With mBEEF, we obtain for a neutral vacant tin site in trigonal MgGa₂SnO₆ in P3̄m1 (40-atom supercell) (remark: doubtful: the moment doesn't fit the electron count, so bands are partly filled on this k-mesh) a net spin moment of the cell of 3.449 μB and a largest spin moment on one atom of 0.490 μB.

With GGA-PBEsol, we obtain for an iodine dopant on a tellurium site in rhombohedral ordered ScTe₀.₅Se₀.₅ in R3m (on 1 of 7 sublattice sites) a density of states within about 0.4 eV of the Fermi level of 0.548 states/eV per atom.

Calculations on the (001) surface of Pb2SnS3 in Immm (18.6 Å film) with TPSS yield a surface energy of 0.38 J/m2.

With revTPSS, we obtain for the (100) tetragonal Rb₂SiH₅F surface in I4mm (thickness t = 11.4 Å) (remark: doubtful: it includes the strain energy of another functional's geometry) a surface energy of 0.17 J/m2.

Calculations on a neutral vacant scandium site in tetragonal Sc₂Pt₂In in P4/mbm (30-atom supercell) with r²SCAN yield a mean outward shift of the defect site's first shell of neighbours of -0.095 Å and a largest shift of a host atom of 0.161 Å.

Calculations on the (11-20) surface of VMoMnFeAl in R3m (6.1 Å film) with GGA-PBEsol yield a work function of 4.88 eV.

Calculations on a germanium dopant on a boron site in tetragonal Al₃B₂As₅ in I4̄m2 (on 1 of 10 sublattice sites) with r²SCAN yield a substitution energy of 0.09 eV.

With rMS-RPBEl, we obtain for the (010) orthorhombic HfIn₂ surface in Cmmm (thickness t = 13.5 Å) a density of states within about 0.2 eV of the Fermi level of 0.407 states/eV per atom.

Calculations on the (001) monoclinic NdP₅ surface in P2₁/m (thickness t = 10.4 Å) with N12 (remark: doubtful: the result may owe much to the strain of another method's geometry) yield a work function of 4.38 eV.

Calculations on the (110) surface of Sc3AgIn2 in P4/mmm (7.1 Å film) with r2SCAN+SOC (remark: doubtful) yield a density of states within about 0.2 eV of the Fermi level of 0.829 states/eV per atom.

With DFT-LDA, we obtain for a neutral vacant carbon site (site 2 of 2) in monoclinic Y₆C₃Se₂ in C2/m (33-site supercell, all Δμ = 0 relative to the elemental phases) (remark: doubtful: it includes the strain energy of another functional's geometry) a formation energy of 1.21 eV.

With GGA-PBEsol, we obtain for a neutral Mg-on-La antisite in CaMg2LaAg4 in R-3m (32-atom cell, from the pure elements) a formation energy of 0.50 eV.

Calculations on the (111) cubic Ir₃Rh surface in Pm3̄m (thickness t = 8.8 Å) with MS1 yield a work function of 5.47 eV.

With r²SCAN, we obtain for a neutral vacant oxygen site (6-fold site) in a sheet of H₂Cd₂O₃ (28-atom supercell) a height between the outermost atoms of 6.845 Å, a mean outward shift of the defect site's first shell of neighbours of -0.031 Å and a largest shift of a host atom of 0.059 Å.

With r²SCAN, we obtain for tetragonal ordered Ta₀.₅Nb₀.₅Te₄ in P422 a formation energy of -0.32 eV/atom.

With HSE, we obtain for the (110) cubic MgRhSb surface in F4̄3m (thickness t = 10.9 Å) a work function of 4.21 eV.

With r²SCAN, we obtain for the (11-20) surface of Sc4GaGeC2 in P-6m2 (4.9 Å film) (remark: doubtful) a work function of 3.18 eV.

Calculations on the (11-20) surface of Sc6TeO12 in R-3 (9.2 Å film) with r²SCAN yield an electron affinity of 1.67 eV.

Calculations on the (010) orthorhombic CaSn₂Te₃ surface in Immm (thickness t = 9.4 Å) with DFT-LDA (remark: doubtful: it includes the strain energy of another functional's geometry) yield a surface energy of 0.39 J/m2.

When undoped GaAs (F-43m) is measured, the band gap is 1.4 eV (300 K). Calculations on a tungsten dopant on a gallium site in cubic GaAs (on 1 of 16 sublattice sites) with r²SCAN yield a calculated widest gap near the Fermi level of 0.395 eV and a calculated gap between filled and empty levels of 0.000 eV.

Calculations on the (100) monoclinic ordered Ga₀.₆Al₀.₄P surface in C2 (thickness t = 8.6 Å) with DFT-LDA yield a calculated smallest direct gap of 1.222 eV.

With HISS, we obtain for the (010) surface of SrZn2F6 in C2/m (4.0 Å film) a calculated band gap of 7.83 eV.

Calculations on the (101̄0) hexagonal Au₃Ag₃Al₂ surface in P6̄2m (thickness t = 18.8 Å) with GGA-PBEsol yield a mean distance to the nearest neighbour of 2.701 Å, a distance between the film's outermost nuclei of 17.25 Å and a shortest distance between two atoms of 2.572 Å.

Calculations on the (100) surface of GaAl4As5 in I-4m2 (6.0 Å film) with r2SCAN+D4 yield a surface energy of 0.99 J/m2.